Calculated properties

Q: What does PBEsol molecular dynamics give for one impact of a neutral 35 eV Ar atom on monolayer WSe2 (normally incident, offset 0.1 Å from the centre of the widest interatomic gap at the top, straight-line path 1.81 Å from an outermost Se and 1.94 Å from a second outermost Se, T_s = 0 K) (remark: not checked against measurements; one trajectory, not a mean)?
A: The max. target-atom recoil energy is 2.66 eV.